Calculated properties

* C$_{10}$H$_{12}$CoN$_{2}$O$_{6}$S [C2/c, #15]: r2SCAN+rVV10 conduction-band density-of-states effective mass 19 m0, N$_{C}$ (300 K) 2.1e+21 cm⁻³, energy distance to the next-lowest conduction band with the same spin orientation 0.00 eV, m$_{h}$* (DOS) 26 m0, effective density of states for holes at T = 300 K 3.2e+21 cm⁻³, spacing between the uppermost valence band and the next one of like spin 0.01 eV
* KAl2Br7 [P21/c]: r2SCAN+rVV10 conduction-band density-of-states effective mass 0.42 m0, N$_{C}$ (300 K) 6.9e+18 cm⁻³, energy distance from the lowest conduction band to the next 0.61 eV, effective hole mass 7.4 m0, m$_{h}$* (DOS) 5.2 m0, effective density of states for holes at T = 300 K 3e+20 cm⁻³
* In2TeS4 [I4/m]: r2SCAN+rVV10 conduction-band density-of-states effective mass 0.79 m0, N$_{C}$ (300 K) 1.8e+19 cm⁻³, energy distance from the lowest conduction band to the next 0.93 eV, effective hole mass 2.4 m0, m$_{h}$* (DOS) 6.5 m0, effective density of states for holes at T = 300 K 4.1e+20 cm⁻³
* C$_{18}$H$_{22}$Cl$_{4}$N$_{10}$O$_{3}$Re$_{2}$ [C2/m, #12]: r2SCAN+rVV10 conduction-band density-of-states effective mass 13 m0, N$_{C}$ (300 K) 1.2e+21 cm⁻³, energy distance from the lowest conduction band to the next 0.00 eV, effective hole mass 37 m0, m$_{h}$* (DOS) 14 m0, effective density of states for holes at T = 300 K 1.3e+21 cm⁻³
* C$_{10}$H$_{18}$O$_{2}$ [C2, #5]: r2SCAN+rVV10 conduction-band density-of-states effective mass 5.3 m0, N$_{C}$ (300 K) 3e+20 cm⁻³, energy distance from the lowest conduction band to the next 0.03 eV, effective hole mass 19 m0, m$_{h}$* (DOS) 16 m0, effective density of states for holes at T = 300 K 1.6e+21 cm⁻³
* Ba$_{6}$NpO$_{8}$ [Fm$\bar{3}$m, #225]: DFT-r2SCAN conduction-band density-of-states effective mass 1.6 m0, N$_{C}$ (300 K) 5e+19 cm⁻³, energy distance to the next-lowest conduction band with the same spin orientation 0.00 eV, effective hole mass 26 m0, m$_{h}$* (DOS) 15 m0, effective density of states for holes at T = 300 K 1.4e+21 cm⁻³
* vesignieite BaCu$_{3}$V$_{2}$O$_{8}$(OH)$_{2}$ [C2/m, #12]: DFT-r2SCAN conduction-band density-of-states effective mass 12 m0, N$_{C}$ (300 K) 1.1e+21 cm⁻³, energy distance to the next-lowest conduction band with the same spin orientation 0.09 eV, effective hole mass 6.1 m0, m$_{h}$* (DOS) 7.3 m0, effective density of states for holes at T = 300 K 5e+20 cm⁻³
* Eu(H$_{2}$SO$_{4}$)$_{2}$(HSO$_{4}$)$_{2}$ [P$\bar{1}$, #2]: r2SCAN+rVV10 conduction-band density-of-states effective mass 0.36 m0, N$_{C}$ (300 K) 5.4e+18 cm⁻³, energy distance to the next-lowest conduction band with the same spin orientation 1.16 eV, energy distance to the bottom of the conduction band of opposite spin 0.12 eV, m$_{h}$* (DOS) 23 m0, effective density of states for holes at T = 300 K 2.7e+21 cm⁻³
* BaHCl$_{3}$ [P2$_{1}$/c, #14]: r2SCAN+rVV10 conduction-band density-of-states effective mass 0.51 m0, N$_{C}$ (300 K) 9.2e+18 cm⁻³, energy distance from the lowest conduction band to the next 0.37 eV, effective hole mass 6.0 m0, m$_{h}$* (DOS) 6.8 m0, effective density of states for holes at T = 300 K 4.4e+20 cm⁻³
* HgInAlTe$_{4}$ [I$\bar{4}$, #82]: r2SCAN+rVV10 conduction-band density-of-states effective mass 0.17 m0, N$_{C}$ (300 K) 1.8e+18 cm⁻³, energy distance from the lowest conduction band to the next 0.26 eV, effective hole mass 0.62 m0, m$_{h}$* (DOS) 1.7 m0, effective density of states for holes at T = 300 K 5.6e+19 cm⁻³
* moganite-type AlPO$_{4}$: DFT-r2SCAN conduction-band density-of-states effective mass 0.51 m0, N$_{C}$ (300 K) 9.1e+18 cm⁻³, energy distance from the lowest conduction band to the next 1.28 eV, effective hole mass 9.1 m0, m$_{h}$* (DOS) 8.8 m0, effective density of states for holes at T = 300 K 6.5e+20 cm⁻³
* PbAc$_{2}$S$_{4}$ [I$\bar{4}$2d, #122]: r2SCAN+rVV10 conduction-band density-of-states effective mass 0.76 m0, N$_{C}$ (300 K) 1.7e+19 cm⁻³, energy distance from the lowest conduction band to the next 0.70 eV, effective hole mass 1.5 m0, m$_{h}$* (DOS) 4.8 m0, effective density of states for holes at T = 300 K 2.6e+20 cm⁻³
* RbNa$_{2}$B$_{6}$O$_{10}$Cl [P2$_{1}$2$_{1}$2$_{1}$, #19]: DFT-r2SCAN conduction-band density-of-states effective mass 0.55 m0, N$_{C}$ (300 K) 1e+19 cm⁻³, energy distance from the lowest conduction band to the next 0.69 eV, effective hole mass 8.6 m0, m$_{h}$* (DOS) 12 m0, effective density of states for holes at T = 300 K 9.9e+20 cm⁻³
* CuInHfSe$_{4}$ [Imma, #74]: DFT-r2SCAN conduction-band density-of-states effective mass 0.29 m0, N$_{C}$ (300 K) 3.9e+18 cm⁻³, energy distance from the lowest conduction band to the next 0.34 eV, effective hole mass 0.56 m0, m$_{h}$* (DOS) 0.84 m0, effective density of states for holes at T = 300 K 1.9e+19 cm⁻³
* Cs$_{3}$CeHo$_{2}$Te$_{6}$ [C2/m, #12]: r2SCAN+rVV10 conduction-band density-of-states effective mass 3.9 m0, N$_{C}$ (300 K) 2e+20 cm⁻³, energy distance to the next-lowest conduction band with the same spin orientation 0.00 eV, m$_{h}$* (DOS) 18 m0, effective density of states for holes at T = 300 K 1.9e+21 cm⁻³, spacing between the uppermost valence band and the next one of like spin 0.69 eV
* lisitsynite (KSi$_{2}$BO$_{6}$): DFT-r2SCAN conduction-band density-of-states effective mass 0.52 m0, N$_{C}$ (300 K) 9.5e+18 cm⁻³, energy distance from the lowest conduction band to the next 1.15 eV, effective hole mass 29 m0, m$_{h}$* (DOS) 22 m0, effective density of states for holes at T = 300 K 2.5e+21 cm⁻³